Computed values

When Zr2RuPdBi2 [I-42d] is calculated with r²SCAN, the shear modulus is 52.0 GPa, the Young's modulus is 137 GPa, the Poisson ratio is 0.32, the density is 10 g/cm³, the hydrostatic bulk modulus is 126 GPa and the universal anisotropy index is 0.00.
When Mn3Fe2Ti(PO4)6 [P1] is calculated with r²SCAN+U, the field gradient Vzz (Ti) is -1.01 ×10²¹ V/m², the field gradient's asymmetry (Ti) is 0.71, the quadrupole coupling size (Ti) is 6.05 MHz and the highest NQR line (Ti) is 1.23 MHz.